Simulation summary

## hexagonal yttrium copper aluminum silicide Y3CuAl3Si2(10-10) surface (space group P-62m, #189), 11.9-Å-thick slab
GGA-PBEsol results
surface energy: 1.38 J/m2

## tetragonal titanium vanadium oxide TiVO4(110) surface (space group I41md, #109), 11.4-Å-thick slab
GGA-PBEsol results
surface energy: 0.72 J/m2

## monoclinic indium aluminum antimonide InAl2Sb3(010) surface (space group Cc, #9), 13.3-Å-thick slab
WC results
remark: doubtful: it includes the strain energy of another functional's geometry
surface energy: 0.53 J/m2

## TiTa2 (space group I4/mmm), (110) surface, 7.0 Å film
PBEsol+SOC results
surface energy: 2.36 J/m2

## tetragonal iridium zinc boride Ir2Zn2B(100) surface (space group P4/mbm, #127), 11.3-Å-thick slab
DFT-LDA results
remark: doubtful: it includes the strain energy of another functional's geometry
surface energy: 3.19 J/m2

## trigonal radium calcium arsenide RaCa2As2(11-20) surface (space group P-3m1, #164), 9.7-Å-thick slab
MS0 results
remark: doubtful: it includes the strain energy of another functional's geometry
surface energy: 0.70 J/m2

## Bi2AsTe (space group R-3m), (10-10) surface, 7.8 Å film
PET-OMat-S (machine-learned potential) results
surface energy: 0.28 J/m2

## orthorhombic PtGe(110) surface, 7.8-Å-thick slab
r2SCAN meta-GGA results
surface energy: 1.30 J/m2

## orthorhombic strontium nickel phosphide SrNi4P2(110) surface (space group Cmmm, #65), 14.9-Å-thick slab
r2SCAN meta-GGA results
surface energy: 1.36 J/m2

## Ti2TaW2Mo4 (space group C2/m), (001) surface, 13.4 Å film
EAM (force field) results
surface energy: 1.72 J/m2

## Mg2CdHgTe4 (space group P3m1), (11-20) surface, 11.4 Å film
PET-OMAD-S (machine-learned potential) results
surface energy: 0.25 J/m2

## tetragonal Mn-Au-Zn compound MnAuZn2(100) surface (space group I-4m2, #119), 4.0-Å-thick slab
r2SCAN meta-GGA results
surface energy: 1.20 J/m2

## tetragonal Nb-Pd compound NbPd(101) surface (space group P4/mmm, #123), 11.5-Å-thick slab
r2SCAN meta-GGA results
surface energy: 2.13 J/m2

## tetragonal Ru-Rh-Ni compound RuRhNi2(100) surface (space group I-4m2, #119), 7.2-Å-thick slab
r2SCAN meta-GGA results
surface energy: 2.85 J/m2

## Al2BAs3 (space group Imm2), (010) surface, 5.7 Å film
WC results
remark: doubtful: it includes the strain energy of another functional's geometry
surface energy: 1.10 J/m2

## Sc2TiO5 (space group Cmcm), (001) surface, 15.0 Å film
MACE-MPA-0 (machine-learned potential) results
surface energy: 1.10 J/m2

## orthorhombic magnesium nickel phosphide MgNi5P2(010) surface (space group Immm, #71), 12.7-Å-thick slab
GGA-PBEsol results
surface energy: 1.93 J/m2

## trigonal Ta2V2CN3(11-20) surface (space group P3m1, #156), 7.8-Å-thick slab
PET-OMat-S (machine-learned potential) results
surface energy: 1.42 J/m2

## monoclinic potassium lanthanum fluoride K3LaF6(010) surface (space group C2/m, #12), 10.0-Å-thick slab
HSE06 hybrid DFT results
surface energy: 0.27 J/m2

## orthorhombic Co-Ga-Al compound Co6Ga5Al(010) surface (space group Cmmm, #65), 12.0-Å-thick slab
GGA-PBEsol results
surface energy: 1.74 J/m2

## orthorhombic palladium nickel telluride Pd2NiTe2(010) surface (space group Ibam, #72), 16.9-Å-thick slab
MACE-MPA-0 (machine-learned potential) results
surface energy: 0.18 J/m2

## monoclinic Ca-Pd-Bi compound Ca2Pd2Bi(100) surface (space group C2/c, #15), 4.9-Å-thick slab
GGA-PBEsol results
surface energy: 0.91 J/m2

## tetragonal Ti-Ru-Rh-Zn compound TiRuRhZn(110) surface (space group P4mm, #99), 8.6-Å-thick slab
DFT-LDA results
remark: doubtful: it includes the strain energy of another functional's geometry
surface energy: 2.45 J/m2

## trigonal Ba-La-Au-Sn compound BaLaAu2Sn2(11-20) surface (space group P-3m1, #164), 7.2-Å-thick slab
PET-OMat-S (machine-learned potential) results
surface energy: 0.70 J/m2

## tetragonal Ca-Mg compound Ca4Mg(110) surface (space group P-421c, #114), 19.9-Å-thick slab
PET-OMat-S (machine-learned potential) results
surface energy: 0.39 J/m2

## trigonal barium zirconium palladium antimonide BaZrPd2Sb2(11-20) surface (space group P-3m1, #164), 9.1-Å-thick slab
optPBE-vdW results
remark: doubtful: it includes the strain energy of another functional's geometry
surface energy: 0.89 J/m2

## hexagonal Zr4InSiC2(11-20) surface (space group P-6m2, #187), 8.3-Å-thick slab
r2SCAN meta-GGA results
surface energy: 1.97 J/m2

## rhombohedral La-Ni-Cu-Ga compound LaNiCuGa(11-20) surface (space group R3m, #160), 6.3-Å-thick slab
r²SCAN+rVV10 results
surface energy: 1.45 J/m2

## trigonal Co-Ni-Cu compound CoNi3Cu2(11-20) surface (space group P3m1, #156), 3.7-Å-thick slab
r²SCAN+rVV10 results
remark: doubtful: it includes the strain energy of another functional's geometry
surface energy: 2.56 J/m2

## monoclinic scandium bismuth oxide ScBiO3(001) surface (space group P21/c, #14), 11.3-Å-thick slab
TM results
remark: doubtful: it includes the strain energy of another functional's geometry
surface energy: 0.63 J/m2

## hexagonal zirconium nickel silicide Zr3Ni4Si2(10-10) surface (space group P-62m, #189), 21.8-Å-thick slab
HSE06 hybrid DFT results
remark: doubtful: it includes the strain energy of another functional's geometry
surface energy: 2.33 J/m2

## tetragonal La-Co-Bi compound La3CoBi(100) surface (space group I4/mcm, #140), 14.9-Å-thick slab
WC results
remark: doubtful: it includes the strain energy of another functional's geometry
surface energy: 1.00 J/m2